Calculated properties

Within rev-vdW-DF2, SiH3Cl adsorbed on Si-terminated MnP-type RhSi(011) (axes b < a < c) precovered with 4.4 PF3 per nm² (lateral cell area: 1.58 nm²) (remark: an adsorbed state may be short-lived) is found to have a Si–H bond length in the adsorbate of 1.49 Å and a Si–Cl bond length in the adsorbate of 2.08 Å.